At the r2SCAN shifted to the HSE06 gap level, the holmium yttrium nitride HoY<sub>2</sub>N<sub>3</sub> (space group #164) (remark: 4f levels left out) shows a calculated excess of the optical onset over the energy gap of 0.46 eV, a direct absorption onset at α = 10 μm⁻¹ of 1.61 eV, a direct optical absorption coefficient α at λ = 589 nm of 19 per μm and a photovoltaic efficiency limit of a 0.5 μm film from direct optical transitions of 19.5 %.
At the r2SCAN+rVV10 shifted to the HSE06 gap level, orthorhombic URa₃Se₇ (space group Imm2) shows a calculated excess of the optical onset over the energy gap of 0.18 eV, a direct absorption onset at α = 10 μm⁻¹ of 3.06 eV, a direct optical absorption coefficient α at λ = 589 nm of 3.0 per μm and a photovoltaic efficiency limit of a 0.5 μm film from direct optical transitions of 18.5 %.
At the r2SCAN shifted to the HSE06 gap level, the silver chromium protactinium oxide AgCr<sub>2</sub>PaO<sub>8</sub> (space group #119) shows a calculated excess of the optical onset over the energy gap of 0.38 eV, a direct absorption onset at α = 10 μm⁻¹ of 3.13 eV, a direct optical absorption coefficient α at λ = 589 nm of 0.00 per μm and a photovoltaic efficiency limit of a 0.5 μm film from direct optical transitions of 12.3 %.
At the r2SCAN+rVV10 shifted to the HSE06 gap level, RbLi2RuCl8 (space group P-1) shows a calculated excess of the optical onset over the energy gap of 0.02 eV, a direct absorption onset at α = 10 μm⁻¹ of 1.40 eV, a direct optical absorption coefficient α at λ = 589 nm of 17 per μm and a photovoltaic efficiency limit of a 0.5 μm film from direct optical transitions of 28.6 %.
According to r2SCAN+U+rVV10 shifted to the HSE06 gap, the rubidium lead chromium bromide Rb<sub>3</sub>PbCr<sub>2</sub>Br<sub>9</sub> (space group #8) has a calculated excess of the optical onset over the energy gap of 0.08 eV, a direct absorption onset at α = 10 μm⁻¹ of 2.12 eV, a direct optical absorption coefficient α at λ = 589 nm of 9.4 per μm and a photovoltaic efficiency limit of a 0.5 μm film from direct optical transitions of 23.3 %.
At the r2SCAN+U shifted to the HSE06 gap level, RbFePaO5 (space group C2/c) shows a calculated excess of the optical onset over the energy gap of 0.06 eV, a direct absorption onset at α = 10 μm⁻¹ of 1.95 eV, a direct optical absorption coefficient α at λ = 589 nm of 18 per μm and a photovoltaic efficiency limit of a 0.5 μm film from direct optical transitions of 27.3 %.
At the r2SCAN+rVV10 shifted to the HSE06 gap level, C9H6Cl4N4O2 (space group P-1) shows a calculated excess of the optical onset over the energy gap of 0.09 eV, a direct absorption onset at α = 10 μm⁻¹ of 2.00 eV, a direct optical absorption coefficient α at λ = 589 nm of 16 per μm and a photovoltaic efficiency limit of a 0.5 μm film from direct optical transitions of 10.6 %.
According to r2SCAN+rVV10 shifted to the HSE06 gap, the francium yttrium sulfide FrYS<sub>4</sub> (space group #125) has a calculated excess of the optical onset over the energy gap of 1.18 eV, a direct absorption onset at α = 10 μm⁻¹ of 3.71 eV, a direct optical absorption coefficient α at λ = 589 nm of 0.00 per μm and a photovoltaic efficiency limit of a 0.5 μm film from direct optical transitions of 2.1 %.
According to r2SCAN shifted to the HSE06 gap, tetragonal OsSrKO₄ (space group I4mm) has a calculated excess of the optical onset over the energy gap of 0.54 eV, a direct absorption onset at α = 10 μm⁻¹ of 2.75 eV, a direct optical absorption coefficient α at λ = 589 nm of 0.00 per μm and a photovoltaic efficiency limit of a 0.5 μm film from direct optical transitions of 8.4 %.
At the r2SCAN+U shifted to the HSE06 gap level, the lithium cobalt chromium oxide Li<sub>4</sub>CoCrO<sub>6</sub> (space group #5) shows a calculated excess of the optical onset over the energy gap of 0.05 eV, a direct absorption onset at α = 10 μm⁻¹ of 3.45 eV, a direct optical absorption coefficient α at λ = 589 nm of 0.00 per μm and a photovoltaic efficiency limit of a 0.5 μm film from direct optical transitions of 12.5 %.
At the r2SCAN shifted to the HSE06 gap level, the actinium iron nitride Ac<sub>2</sub>FeN<sub>3</sub> (space group #71) shows a calculated excess of the optical onset over the energy gap of 0.39 eV, a direct absorption onset at α = 10 μm⁻¹ of 1.56 eV, a direct optical absorption coefficient α at λ = 589 nm of 36 per μm and a photovoltaic efficiency limit of a 0.5 μm film from direct optical transitions of 15.8 %.
According to r2SCAN shifted to the HSE06 gap, the potassium erbium copper selenide KEr<sub>2</sub>CuSe<sub>4</sub> (space group #63) (remark: 4f levels left out) has a calculated excess of the optical onset over the energy gap of 0.49 eV, a direct absorption onset at α = 10 μm⁻¹ of 3.50 eV, a direct optical absorption coefficient α at λ = 589 nm of 0.14 per μm and a photovoltaic efficiency limit of a 0.5 μm film from direct optical transitions of 11.2 %.
According to r2SCAN+rVV10 shifted to the HSE06 gap, the lead mercury iodide PbHgI<sub>2</sub> (space group #160) has a calculated excess of the optical onset over the energy gap of 0.45 eV, a direct absorption onset at α = 10 μm⁻¹ of 3.13 eV, a direct optical absorption coefficient α at λ = 589 nm of 0.00 per μm and a photovoltaic efficiency limit of a 0.5 μm film from direct optical transitions of 9.4 %.
According to r2SCAN shifted to the HSE06 gap, CePuO4 (space group R-3m) has a calculated excess of the optical onset over the energy gap of 0.41 eV, a direct absorption onset at α = 10 μm⁻¹ of 2.99 eV, a direct optical absorption coefficient α at λ = 589 nm of 0.00 per μm and a photovoltaic efficiency limit of a 0.5 μm film from direct optical transitions of 4.6 %.
At the r2SCAN+rVV10 shifted to the HSE06 gap level, the rubidium chromium sulfide Rb<sub>4</sub>CrS<sub>4</sub> (space group #137) shows a calculated excess of the optical onset over the energy gap of 0.15 eV, a direct absorption onset at α = 10 μm⁻¹ of 2.51 eV, a direct optical absorption coefficient α at λ = 589 nm of 0.00 per μm and a photovoltaic efficiency limit of a 0.5 μm film from direct optical transitions of 11.3 %.
At the r2SCAN+rVV10 shifted to the HSE06 gap level, the lanthanum silver telluride LaAgTe<sub>2</sub> (space group #113) shows a calculated excess of the optical onset over the energy gap of 0.34 eV, a direct absorption onset at α = 10 μm⁻¹ of 2.62 eV, a direct optical absorption coefficient α at λ = 589 nm of 1.7 per μm and a photovoltaic efficiency limit of a 0.5 μm film from direct optical transitions of 17.8 %.